Q: What does r²SCAN+rVV10 give for SiH3Cl adsorbed on hydroxylated anatase TiO2(001), with 4.7 terminal OH per nm² (coverage 0.78 per nm², intact) (remark: partly dissociated, with a bond stretched by over 18%; the real surface's reconstruction is left out)?
A: The Bader charge on the adsorbate (net, positive for electron loss) is 0.21 e and the vacuum level shift ΔE_vac due to adsorption is -0.08 eV.